Calculated properties

DFT (r2SCAN) gives PdZn3 in I4/mmm a mass per unit volume of 9.05 g/cm3, a formation energy with respect to competing phases of -11 meV atom⁻¹, an E_coh of 2.50 eV per atom and an electronic DOS g(E_F) of 0.20 per eV per atom.
DFT (r2SCAN) predicts that Al₂GaN₃ in Cmc2₁ has a mass per unit volume of 4.28 g/cm3, a formation energy with respect to competing phases of 2 meV atom⁻¹ and an E_coh of 5.37 eV per atom.